Simulation summary

| crystal | symmetry | system | theory | Ar Bader charge [e] | V$_{Bader}$(Ar) [Å³] |
|---|---|---|---|---|---|
| tantalum monocarbide | Fm-3m | argon interstitial migration, Ar on the C site with that atom kicked out in the ground state, at the highest saddle point for 3D diffusion, where Ar has 4 C and 4 Ta neighbors | r²SCAN | -0.29 | 11.1 |